Simulation summary

According to r2SCAN, Ba3Cu3Si2 (R-3m, No. 166) has an absorption cross section per unit volume of a small sphere in water from 400 to 700 nm of 19 μm²/μm³ and an absorption cross section per unit volume of a small sphere in water from 700 to 1350 nm of 7.3 μm²/μm³.
At the r2SCAN level, CaScP (I4/mmm, No. 139) shows an absorption cross section per unit volume of a small sphere in water from 400 to 700 nm of 8.7 μm²/μm³ and an absorption cross section per unit volume of a small sphere in water from 700 to 1350 nm of 11 μm²/μm³.
At the r2SCAN level, Pd2Pt3Ga2 (C2/m) shows an absorption cross section per unit volume of a small sphere in water from 400 to 700 nm of 18 μm²/μm³ and an absorption cross section per unit volume of a small sphere in water from 700 to 1350 nm of 4.9 μm²/μm³.
According to r2SCAN, LaIrZn2 (R3m, No. 160) has an absorption cross section per unit volume of a small sphere in water from 400 to 700 nm of 17 μm²/μm³ and an absorption cross section per unit volume of a small sphere in water from 700 to 1350 nm of 5.3 μm²/μm³.
According to r2SCAN, Pd6Au5Ga (Immm, No. 71) has an absorption cross section per unit volume of a small sphere in water from 400 to 700 nm of 20 μm²/μm³ and an absorption cross section per unit volume of a small sphere in water from 700 to 1350 nm of 4.5 μm²/μm³.
According to r2SCAN+rVV10, La6IrS5 (C2/m, No. 12) has an absorption cross section per unit volume of a small sphere in water from 400 to 700 nm of 18 μm²/μm³ and an absorption cross section per unit volume of a small sphere in water from 700 to 1350 nm of 14 μm²/μm³.
At the r2SCAN level, Nb2Ni2Rh (P4/mbm, No. 127) shows an absorption cross section per unit volume of a small sphere in water from 400 to 700 nm of 7.0 μm²/μm³ and an absorption cross section per unit volume of a small sphere in water from 700 to 1350 nm of 3.9 μm²/μm³.
According to r2SCAN+rVV10, La3CSe2 (C2/c, No. 15) has an absorption cross section per unit volume of a small sphere in water from 400 to 700 nm of 12 μm²/μm³ and an absorption cross section per unit volume of a small sphere in water from 700 to 1350 nm of 12 μm²/μm³.
According to r2SCAN, Ti2MnNiRh2Al2 (P-4m2) has an absorption cross section per unit volume of a small sphere in water from 400 to 700 nm of 8.7 μm²/μm³ and an absorption cross section per unit volume of a small sphere in water from 700 to 1350 nm of 4.0 μm²/μm³.
At the r2SCAN level, Ru3Rh5 (Pmm2, No. 25) shows an absorption cross section per unit volume of a small sphere in water from 400 to 700 nm of 6.0 μm²/μm³ and an absorption cross section per unit volume of a small sphere in water from 700 to 1350 nm of 2.0 μm²/μm³.
At the r2SCAN level, Ca2Mg3Al (R-3m) shows an absorption cross section per unit volume of a small sphere in water from 400 to 700 nm of 27 μm²/μm³ and an absorption cross section per unit volume of a small sphere in water from 700 to 1350 nm of 3.5 μm²/μm³.
At the r2SCAN level, CaScAu2 (P4/mmm) shows an absorption cross section per unit volume of a small sphere in water from 400 to 700 nm of 29 μm²/μm³ and an absorption cross section per unit volume of a small sphere in water from 700 to 1350 nm of 6.7 μm²/μm³.
According to r2SCAN, Zr3NbRu4 (Pmmm, No. 47) has an absorption cross section per unit volume of a small sphere in water from 400 to 700 nm of 9.3 μm²/μm³ and an absorption cross section per unit volume of a small sphere in water from 700 to 1350 nm of 4.7 μm²/μm³.
According to r2SCAN, Zr3AuS (Cmcm, No. 63) has an absorption cross section per unit volume of a small sphere in water from 400 to 700 nm of 17 μm²/μm³ and an absorption cross section per unit volume of a small sphere in water from 700 to 1350 nm of 4.7 μm²/μm³.
At the r2SCAN level, LaPtSi (P-6m2) shows an absorption cross section per unit volume of a small sphere in water from 400 to 700 nm of 24 μm²/μm³ and an absorption cross section per unit volume of a small sphere in water from 700 to 1350 nm of 5.3 μm²/μm³.
According to r2SCAN, TiIrGe (Pnma, No. 62) has an absorption cross section per unit volume of a small sphere in water from 400 to 700 nm of 12 μm²/μm³ and an absorption cross section per unit volume of a small sphere in water from 700 to 1350 nm of 3.5 μm²/μm³.
According to r2SCAN, MgAgGa3 (P2_1/m, No. 11) has an absorption cross section per unit volume of a small sphere in water from 400 to 700 nm of 7.5 μm²/μm³ and an absorption cross section per unit volume of a small sphere in water from 700 to 1350 nm of 2.4 μm²/μm³.
According to r2SCAN, MgRh3 (I4/mmm, No. 139) has an absorption cross section per unit volume of a small sphere in water from 400 to 700 nm of 9.6 μm²/μm³ and an absorption cross section per unit volume of a small sphere in water from 700 to 1350 nm of 2.8 μm²/μm³.
At the r2SCAN level, ScBe5 (P6/mmm, No. 191) shows an absorption cross section per unit volume of a small sphere in water from 400 to 700 nm of 18 μm²/μm³ and an absorption cross section per unit volume of a small sphere in water from 700 to 1350 nm of 9.1 μm²/μm³.
At the r2SCAN level, Ca2Ni3CuGa4 (P-4m2, No. 115) shows an absorption cross section per unit volume of a small sphere in water from 400 to 700 nm of 25 μm²/μm³ and an absorption cross section per unit volume of a small sphere in water from 700 to 1350 nm of 4.6 μm²/μm³.
At the r2SCAN level, dhcp Gd shows an absorption cross section per unit volume of a small sphere in water from 400 to 700 nm of 19 μm²/μm³ and an absorption cross section per unit volume of a small sphere in water from 700 to 1350 nm of 6.0 μm²/μm³.
At the r2SCAN level, CaAg3O4 (Pm-3n, No. 223) shows an absorption cross section per unit volume of a small sphere in water from 400 to 700 nm of 14 μm²/μm³ and an absorption cross section per unit volume of a small sphere in water from 700 to 1350 nm of 28 μm²/μm³.
At the r2SCAN level, ZrPdGa (P6_3/mmc, No. 194) shows an absorption cross section per unit volume of a small sphere in water from 400 to 700 nm of 14 μm²/μm³ and an absorption cross section per unit volume of a small sphere in water from 700 to 1350 nm of 4.9 μm²/μm³.
According to r2SCAN, MnCrN2 (I-42d, No. 122) has an absorption cross section per unit volume of a small sphere in water from 400 to 700 nm of 15 μm²/μm³ and an absorption cross section per unit volume of a small sphere in water from 700 to 1350 nm of 4.7 μm²/μm³.
According to r2SCAN, HfZrB4 (Immm) has an absorption cross section per unit volume of a small sphere in water from 400 to 700 nm of 14 μm²/μm³ and an absorption cross section per unit volume of a small sphere in water from 700 to 1350 nm of 4.7 μm²/μm³.
According to r2SCAN+rVV10, CaNi (P63/mmc) has an absorption cross section per unit volume of a small sphere in water from 400 to 700 nm of 23 μm²/μm³ and an absorption cross section per unit volume of a small sphere in water from 700 to 1350 nm of 9.9 μm²/μm³.
According to r2SCAN, SrRhCu2 (R-3m, No. 166) has an absorption cross section per unit volume of a small sphere in water from 400 to 700 nm of 16 μm²/μm³ and an absorption cross section per unit volume of a small sphere in water from 700 to 1350 nm of 5.3 μm²/μm³.
According to r2SCAN, Ca2MgAg3 (P6_3/mmc, No. 194) has an absorption cross section per unit volume of a small sphere in water from 400 to 700 nm of 42 μm²/μm³ and an absorption cross section per unit volume of a small sphere in water from 700 to 1350 nm of 2.5 μm²/μm³.
According to r2SCAN, Sc6AlTe2 (P-62m, No. 189) has an absorption cross section per unit volume of a small sphere in water from 400 to 700 nm of 21 μm²/μm³ and an absorption cross section per unit volume of a small sphere in water from 700 to 1350 nm of 6.0 μm²/μm³.
At the r2SCAN level, Nb2V2W3 (C2/m, No. 12) shows an absorption cross section per unit volume of a small sphere in water from 400 to 700 nm of 11 μm²/μm³ and an absorption cross section per unit volume of a small sphere in water from 700 to 1350 nm of 4.2 μm²/μm³.
At the r2SCAN level, La3Rh4In4 (Immm) shows an absorption cross section per unit volume of a small sphere in water from 400 to 700 nm of 15 μm²/μm³ and an absorption cross section per unit volume of a small sphere in water from 700 to 1350 nm of 5.2 μm²/μm³.
According to r2SCAN, LuNiAl2 (Cmcm) has an absorption cross section per unit volume of a small sphere in water from 400 to 700 nm of 17 μm²/μm³ and an absorption cross section per unit volume of a small sphere in water from 700 to 1350 nm of 4.6 μm²/μm³.